DFT results

non-crystalline In-Zn oxide of metal composition In:Zn = 2:1, O atom (bonded to 3 In; 3.31 Å from the defect) at interstitial H (charge +1; as a hydroxyl; nearest metals In at 2.6 Å, In at 2.7 Å, In at 2.7 Å, Zn at 2.8 Å and In at 2.9 Å) / r²SCAN (remark: not checked against measurements; a learned potential made the glass; includes a lasting rearrangement of the glass; without the cell's charged background, about 0.2 eV higher per unit of positive charge; with the core hole its sign may differ) / initial-state chemical shift of the O 1s binding energy from its mean in the defect-free film: 0.03 eV / defect-induced initial-state shift in the O 1s binding energy of the same atom: -0.01 eV
Ge(110) surface with its remaining dangling bonds terminated by H, reaction CH3* + H* → CH4(g) (recombinative desorption) at two top atoms that face each other across a trough (Ge-CH3 and Ge-H), 1.36 nm² surface cell / r2SCAN+rVV10 / R(C-H) in the transition-state geometry, new bond: 1.36 angstrom / R(Ge-C) in the transition-state geometry, bond broken: 2.44 angstrom / R(Ge-H) in the transition-state geometry, bond broken: 1.85 angstrom / lower-bound estimate of the transition structure's imaginary frequency: 959 1/cm